DFT results

Sn3Co3Si [Cm], (001)-plane biaxial strain: -1% by GGA-PBEsol → volume 16.1 Å³/atom
SiSn [P63mc] by HSE → calculated band gap 0.69 eV
double perovskite AgRb2SbBr6 by LAK → calculated smallest direct gap 2.388 eV
RuSi [P63/mmc], initialized in the NiAs-type phase by GGA-PBE → density of states within about 0.2 eV of the Fermi level 0.533 states/eV per atom, mean Fermi velocity 2.285 10⁵ m/s, energy relative to the P213 structure 237.2 meV/atom